{"formula": "Ti2GaC", "sg": "R3m", "case": "(11-20) surface, 6.1 Å film", "xc": "r2SCAN meta-GGA", "N(E) within ~0.2 eV of EF [states/eV per atom]": 0.821}
{"formula": "Ru2LaSi2N", "sg": "I4/mmm", "case": "(100) slab, 6.1 Å film", "xc": "SCAN+rVV10", "N(E) within ~0.2 eV of EF [states/eV per atom]": 0.440}
{"formula": "La3AuAg3", "sg": "Imm2", "xc": "optPBE-vdW", "N(E) within ~0.2 eV of EF [states/eV per atom]": 0.965}
{"formula": "LaPtGa3", "sg": "I4mm", "case": "(100) surface, 4.3 Å film", "xc": "r2SCAN meta-GGA", "N(E) within ~0.2 eV of EF [states/eV per atom]": 0.871}
{"formula": "α-iron disilicide", "case": "(001) slab, 5.1 Å film", "xc": "r2SCAN+rVV10", "N(E) within ~0.2 eV of EF [states/eV per atom]": 0.486}
{"formula": "Mg4ScSe5", "sg": "I4/mmm", "case": "(100) surface, 7.7 Å film", "xc": "HSE06 hybrid DFT", "N(E) within ~0.2 eV of EF [states/eV per atom]": 0.195}
{"formula": "intermetallic Au2Cu3", "sg": "R-3m", "case": "(0001) slab, 14.3 Å film", "xc": "PBEsol+SOC", "N(E) within ~0.2 eV of EF [states/eV per atom]": 0.335}
{"formula": "intermetallic Ca3ZnAl3Sn2", "sg": "P-62m", "case": "(10-10) slab, 12.6 Å film", "xc": "DFT (PBEsol)", "N(E) within ~0.2 eV of EF [states/eV per atom]": 0.401}
{"formula": "titanium niobium nitride TiNb2N3", "sg": "P-6m2", "case": "(11-20) slab, 5.8 Å film", "xc": "HSE06 hybrid DFT", "N(E) within ~0.2 eV of EF [states/eV per atom]": 0.406}
{"formula": "intermetallic Ta3WMo", "sg": "C2/m", "case": "(010) slab, 9.1 Å film", "xc": "r2SCAN meta-GGA", "N(E) within ~0.2 eV of EF [states/eV per atom]": 0.753}
{"formula": "intermetallic Zr5AlPb2", "sg": "I4/mcm", "case": "(101) slab, 12.3 Å film", "xc": "BEEF-vdW", "N(E) within ~0.2 eV of EF [states/eV per atom]": 1.079}
{"formula": "intermetallic Sr3Mg2Au3Sn", "sg": "Amm2", "case": "(110) slab, 8.2 Å film", "xc": "DFT (PBEsol)", "N(E) within ~0.2 eV of EF [states/eV per atom]": 0.557}
{"formula": "intermetallic BaPdAgZn", "sg": "R3m", "case": "(11-20) slab, 6.7 Å film", "xc": "DFT (PBEsol)", "N(E) within ~0.2 eV of EF [states/eV per atom]": 0.380}
{"formula": "Sr2AgZn", "sg": "P4/mmm", "xc": "HSE12", "N(E) within ~0.2 eV of EF [states/eV per atom]": 0.686, "mean carrier speed at the Fermi energy [10⁵ m/s]": 5.709}
{"formula": "intermetallic Ta4Rh5", "sg": "I4/mmm", "xc": "DFT (PBEsol)", "N(E) within ~0.2 eV of EF [states/eV per atom]": 0.831}
{"formula": "intermetallic CrIr3", "sg": "Pm-3m", "case": "(311) slab, 3.4 Å film", "xc": "DFT (PBEsol)", "N(E) within ~0.2 eV of EF [states/eV per atom]": 1.424, "spin polarisation in the vicinity of the Fermi level [%]": 16.50, "maximum site-projected spin moment [μ_B]": 2.354}
{"formula": "TiCo", "case": "(001) film, about 8 Å thick, with Ni for the outermost Co", "xc": "r2SCAN meta-GGA", "N(E) within ~0.2 eV of EF [states/eV per atom]": 0.847}
{"formula": "Ag7Cu", "sg": "Cmmm", "case": "(100) surface, 7.8 Å film", "xc": "HSE06 hybrid DFT", "N(E) within ~0.2 eV of EF [states/eV per atom]": 0.220}
{"formula": "intermetallic BaSr2Cu", "sg": "R-3m", "case": "(11-20) slab, 10.9 Å film", "xc": "r2SCAN+SOC", "N(E) within ~0.2 eV of EF [states/eV per atom]": 1.286}
{"formula": "NbV2Mo", "sg": "P4/mmm", "case": "(110) surface, 4.3 Å film", "xc": "DFT (PBEsol)", "N(E) within ~0.2 eV of EF [states/eV per atom]": 1.582}
{"formula": "intermetallic VNiGa", "sg": "P-6m2", "case": "(11-20) slab, 10.1 Å film", "xc": "HSE06 hybrid DFT", "N(E) within ~0.2 eV of EF [states/eV per atom]": 0.625}
{"formula": "intermetallic Ca5PdAg4", "sg": "P4/mmm", "case": "(101) slab, 7.1 Å film", "xc": "r2SCAN meta-GGA", "N(E) within ~0.2 eV of EF [states/eV per atom]": 0.444}
{"formula": "nickel silver selenide NiAgSe3", "sg": "C2/m", "case": "(010) slab, 11.6 Å film", "xc": "HSE06 hybrid DFT", "N(E) within ~0.2 eV of EF [states/eV per atom]": 0.320}
{"formula": "scandium copper silicide ScCu2Si", "sg": "Cmcm", "case": "(001) slab, 6.3 Å film", "xc": "HISS", "N(E) within ~0.2 eV of EF [states/eV per atom]": 0.361}
{"formula": "magnesium platinum gallium silicide Mg4Pt2GaSi", "sg": "P-6m2", "xc": "r2SCAN meta-GGA", "N(E) within ~0.2 eV of EF [states/eV per atom]": 0.150}
{"formula": "ordered VSnS2.5Se1.5", "sg": "Cm", "case": "2D sheet, 1 layer", "xc": "rVV10", "N(E) within ~0.2 eV of EF [states/eV per atom]": 0.451, "spin polarisation in the vicinity of the Fermi level [%]": 54.09, "maximum site-projected spin moment [μ_B]": 1.127}
{"formula": "Y2NBi", "sg": "P4/nmm", "xc": "mBEEF", "N(E) within ~0.2 eV of EF [states/eV per atom]": 0.068}
{"formula": "Cu4As", "sg": "I4/m", "xc": "DFT-LDA", "N(E) within ~0.2 eV of EF [states/eV per atom]": 0.295}
{"formula": "Hf2CuSi4", "sg": "Cmcm", "case": "(001) surface, 5.5 Å film", "xc": "DFT (PBEsol)", "remark": "doubtful", "N(E) within ~0.2 eV of EF [states/eV per atom]": 0.583}
{"formula": "intermetallic Ba2LaAg6", "case": "(10-10) slab, about 7 Å thick ({11-20} on the underlying hexagonal axes), with Cd for the outermost Ag", "xc": "HISS", "remark": "doubtful", "N(E) within ~0.2 eV of EF [states/eV per atom]": 0.756}
{"formula": "Hf2V2C3", "sg": "C2/m", "case": "(001) surface, 10.0 Å film", "xc": "HSE06 hybrid DFT", "N(E) within ~0.2 eV of EF [states/eV per atom]": 0.216, "spin polarisation in the vicinity of the Fermi level [%]": 45.74, "maximum site-projected spin moment [μ_B]": 1.177}
{"formula": "intermetallic CaAuZn3", "sg": "I4mm", "case": "(100) slab, 4.1 Å film", "xc": "WC", "remark": "doubtful", "N(E) within ~0.2 eV of EF [states/eV per atom]": 0.467}